MnPtSe4 [C2/m], sheet, 1 layer by rev-vdW-DF2+U (remark: not the ground state) => max. atomic spin moment ms 3.846 μB
double perovskite La₂NiPtO₆(010) surface, 8.5 Å thick film by r²SCAN+rVV10 => max. atomic spin moment ms 1.620 μB
GdNbO4 [C2/c] by TASK => max. atomic spin moment ms 6.748 μB
H4CuBO4Cl [P4/n] by DFT (r2SCAN) => max. atomic spin moment ms 0.749 μB
CrSbS3 [Pnma], (001) surface, 6.3 Å film by hybrid DFT (HSE06) => max. atomic spin moment ms 2.997 μB
LiTiSi₂O₆ pyroxene by DFT (r2SCAN) => max. atomic spin moment ms 0.724 μB
Sn3GeSi2 [I-4m2], neutral Sn vacancy (next to 4 Si), 30-atom cell by HISS => max. atomic spin moment ms 0.227 μB
LiMnBO3 [P-6] by BEEF-vdW (remark: not the ground state) => max. atomic spin moment ms 4.495 μB